Calculated properties

NbMo3C2N2 in P3m1, no. 156, N-site S (next to 3 Mo and 3 Nb), doped at 1 in 8, biaxially strained by +1.2% in the (0001) plane
functional: rev-vdW-DF2
remark: doubtful: it includes the strain energy of another functional's geometry
substitution energy: 1.68 eV